First-principles data

| Compound | Space group | Case | Theory | Remark | Result |
|---|---|---|---|---|---|
| Mg₁₄PbCaTe₁₆ | Pmm2, #25 | - | G0W0 with spin-orbit coupling | - | theoretical energy gap 2.5 eV |
| BaSrHfSnO6 | F-43m | (100) surface | r²SCAN | - | E_surf 1.2 J m-2 |
| CoFe₂Re₂WP₃ | Pnma, #62 | (011)-oriented surface | r²SCAN | - | E_surf 2.2 J m-2 |
| KAl2PSe2 | P-4m2 | - | r²SCAN | - | mean atomic volume 24 Å³/atom |
| NbTi₂KN₄ | P2₁/m, #11 | (001)-oriented surface | r²SCAN | - | electron work function 2.7 eV |
| GaCd₃Cu₈GdGe₃Te₄Se₁₂ | Cm, #8 | - | r2SCANh | - | ΔE_f -0.5 eV per atom |
| Mg₅Si₃As₆Te₂ | I4̄3m, #217 | - | HSE06 | - | theoretical energy gap 1.8 eV |
| Ba₆Mn₅V₂O₄₂P₁₁ | P1, #1 | - | r2SCAN+U | the magnetic order is undecided | magnetic moment per atom 0.0 μB/atom |